Calculated properties

| Formula | Symmetry | System | Functional | Result |
|---|---|---|---|---|
| rhombohedral LaPt₄Zn₂Al | R-3m, rhombohedral | neutral platinum on the lanthanum site (PtLa), 32-atom cell | DFT-HSE06 | density of states within about 0.4 eV of the Fermi level 0.340 states/eV per atom |
| Fe5Pt2PdNi2 | P4mm | Mo substituting for Fe (next to 4 Fe and 8 Ni), 10% Mo | AM05 | density of states within about 0.4 eV of the Fermi level 0.911 states/eV per atom; spin polarisation near the Fermi level -41.16 %; net spin moment of the cell 27.75 μB; largest spin moment on one atom 2.945 μB |
| TiCr2 | Fd-3m | V substituting for Cr, 1 in 16 | DFT-r2SCAN | density of states within about 0.4 eV of the Fermi level 0.628 states/eV per atom |
| tetragonal TiAu₂ | I4/mmm, tetragonal | arsenic substituting for gold (AsAu), 1 in 18 | DFT-PBEsol | density of states within about 0.4 eV of the Fermi level 0.704 states/eV per atom; spin polarisation near the Fermi level 4.38 %; net spin moment of the cell 1.877 μB; largest spin moment on one atom 0.283 μB |
| tetragonal V₅RuGe₂ | P-4m2, tetragonal | copper substituting for ruthenium (Cu_Ru), 1 in 4 | HISS | density of states within about 0.4 eV of the Fermi level 0.409 states/eV per atom |
| monoclinic TaSe₂ | C2/m, monoclinic | - | DFT-r2SCAN | density of states within about 0.4 eV of the Fermi level 0.393 states/eV per atom |
| trigonal MoP | P3m1, trigonal | sodium substituting for molybdenum (NaMo), 1 in 18 | DFT-r2SCAN | density of states within about 0.4 eV of the Fermi level 0.373 states/eV per atom |
| monoclinic Sc₆Zn₆Sn₂Si | C2/m, monoclinic | - | OFR2 | density of states within about 0.4 eV of the Fermi level 0.678 states/eV per atom |
| FeIr3 | P4/mmm | Lu substituting for Ir (site 1 of 2), 1 in 24 | SOGGA | density of states within about 0.4 eV of the Fermi level 1.068 states/eV per atom; net spin moment of the cell 0.001 μB; largest spin moment on one atom 2.361 μB |
| tetragonal Y₄Ga₂O | I4/mmm, tetragonal | neutral yttrium on the gallium site (YGa), 35-atom cell | DFT-PBEsol | density of states within about 0.4 eV of the Fermi level 0.657 states/eV per atom |
| L12 AuCu₃ | - | manganese substituting for copper (MnCu), 1 in 24 | HISS | density of states within about 0.4 eV of the Fermi level 0.229 states/eV per atom; spin polarisation near the Fermi level -2.50 %; net spin moment of the cell 4.758 μB; largest spin moment on one atom 4.554 μB |
| θ-TaN | P-6m2 | Cl substituting for N, 1 in 18 | rev-vdW-DF2 | density of states within about 0.4 eV of the Fermi level 0.158 states/eV per atom |
| orthorhombic PtAu₄Ag | Cmmm, orthorhombic | neutral platinum on the silver site (PtAg), 36-atom cell | DFT-HSE06 | density of states within about 0.4 eV of the Fermi level 0.244 states/eV per atom |
| orthorhombic MnCo₃PtNi₃ | Pmm2, orthorhombic | - | DFT-r2SCAN | density of states within about 0.4 eV of the Fermi level 0.808 states/eV per atom; spin polarisation near the Fermi level -60.74 %; largest spin moment on one atom 3.572 μB |
| cubic VIr₃ | Pm-3m, cubic | - | vdW-DF3-opt1 | density of states within about 0.4 eV of the Fermi level 0.692 states/eV per atom |
| cubic CaCu₄In | F-43m, cubic | - | TM | density of states within about 0.4 eV of the Fermi level 0.434 states/eV per atom |